At the r2SCAN level, Cu₆ZnIn (Pmm2) shows an imaginary part of the interband dielectric function at 3 eV of 6.2 and an imaginary part of the interband dielectric function at 5 eV of 6.2.
At the r2SCAN level, Fe5Pd (Cmmm) shows an elastic tensor component C44 of 45.9 GPa, an elastic tensor component C55 of 81.3 GPa and an elastic tensor component C66 of 94.4 GPa.
According to r²SCAN+U, KNa₂CoO₄ (I4̄2m) has an average atomic basin volume of potassium from Bader analysis of 18.7 Å³, an average atomic basin volume of sodium from Bader analysis of 9.0 Å³, an average atomic basin volume of cobalt from Bader analysis of 8.7 Å³ and an average atomic basin volume of oxygen from Bader analysis of 17.8 Å³.
At the r2SCAN level, Y₄Ni₂GaGe₄ (C2/m) shows an orbital-resolved DOS at E_F for Y 4d (eV⁻¹ per Y atom) of 0.39, an orbital-resolved DOS at E_F for Ni 3d (eV⁻¹ per Ni atom) of 0.41, an orbital-resolved DOS at E_F for Ga 4s (eV⁻¹ per Ga atom) of 0.019, an orbital-resolved DOS at E_F for Ga 4p (eV⁻¹ per Ga atom) of 0.20, an orbital-resolved DOS at E_F for Ge 4s (eV⁻¹ per Ge atom) of 0.014 and an orbital-resolved DOS at E_F for Ge 4p (eV⁻¹ per Ge atom) of 0.18.